Computed values

crystal & symmetry & functional & rigidity modulus [GPa] & modulus of elasticity [GPa] \\
\hline
PbFCl-type lanthanum fluoride sulfide & - & r²SCAN+rVV10 & 49 & 127 \\
La3Ge2Cl & Immm & r2SCAN meta-GGA & 32 & 79 \\
Zr6Co23 & Fm-3m, cubic & r2SCAN meta-GGA & 88 & 226 \\
Sc4NiPt2 & I4/mmm, tetragonal & DFT (PBEsol) & 42 & 112 \\
Y3GeO7 & C2221 & r2SCAN meta-GGA & 85 & 218 \\
SnTe2 & P-3m1 & r²SCAN+rVV10 & 10 & 25 \\
Hg3WO6 & P-1, triclinic & r²SCAN+rVV10 & 21 & 56 \\
Y2CuSe & Cmcm, orthorhombic & r2SCAN meta-GGA & 36 & 93 \\
MgFeCrO4 & Imma & r2SCAN meta-GGA & 72 & 190 \\
MgGeAs2 (magnesium germanium arsenide) & I-42d, tetragonal & r²SCAN+rVV10 & 29 & 75 \\
TiSnS2 & R-3m & r2SCAN meta-GGA & 26 & 68 \\
PdAs2O6 & P-31m & r2SCAN meta-GGA & 86 & 220 \\